DFT results

AgCd<sub>2</sub>GaS<sub>4</sub> [#121] by r²SCAN => energy of formation -0.72 eV per atom
SrAu2SiS4 [I222] by r2SCAN+rVV10 => energy of formation -0.92 eV per atom
CsNaSnO<sub>3</sub> [#63] by r²SCAN => energy of formation -1.79 eV per atom
Sm2(CN2)3 [C2/m] by r²SCAN => energy of formation -0.91 eV per atom